Simulation summary

| compound | case | method | remark | ΔE(stoichiometric → N-rich interface), with N taken from N2 at 0 K, uncorrected [eV per N added] |
|---|---|---|---|---|
| short-circuited TiN(111)/Pca2_1-ZrO2(001)/TiN(111) heterostructure with each electrode terminated by its Ti plane | 8 cation planes thick, rock-salt TiN strained to fit the film, abrupt single-domain model, polarization counted from cubic fluorite, with 1/2 N added for each outermost cation at its top interface, polarized toward the top interface | LDA on r2SCAN+rVV10 geometries | not checked against measurements; includes any change in the interface's reconstruction | -4.22 |